Computed values

## amorphous InGaZnO4 of low density (5.53 g/cm³), In atom (neighbours O at 2.06, 2.06, 2.11, 2.13 and 2.23 Å; H at 2.11 Å; nearest metal Zn at 3.11 Å; 2.11 Å from the defect) at interstitial H (charge 0; as H on metal; nearest metals In at 2.1 Å, In at 2.7 Å, In at 2.8 Å, Zn at 3.0 Å and In at 3.4 Å)
HSE06 on r²SCAN geometries results
remark: a learned potential made the glass; this form is never the stable one in HSE06
s-like net spin within the atom's PAW radius: -0.009 electrons
p-projected spin density integrated over the atomic PAW sphere: -0.001 electrons
d-orbital spin population in the atom's PAW sphere: 0.011 electrons